Computed values

[r²SCAN + spin-orbit coupling + Boltzmann transport with a constant relaxation time] La3Rh4Ge4 (Immm), r2SCAN structure, axes a < b < c (remark: the same calculation in r2SCAN missed its lab check on Hall coefficients for a constant mean free path; so anisotropic that a polycrystal's value can lie far from the mean): normal Hall coefficient at 295 K (low field along a, negative for n-type conduction) = 13.0 ×10⁻¹⁰ m³/C, ordinary low-field Hall coefficient R_H for B ∥ b at 295 K (negative for electrons) = 1.37 ×10⁻¹⁰ m³/C, low-field ordinary R_H (295 K, H ∥ c) = -3.71 ×10⁻¹⁰ m³/C, low-field ordinary Hall constant at 295 K, averaged over field directions (positive if hole-like) = 3.54 ×10⁻¹⁰ m³/C